MACE-MPA-0+D3(BJ) (machine-learned potential) run on Al3B2P5 in Cm, substitutional S impurity at the P site (next to 1 Al and 3 B), sublattice concentration 1/15 finished: substitution energy E_sub = -0.6 eV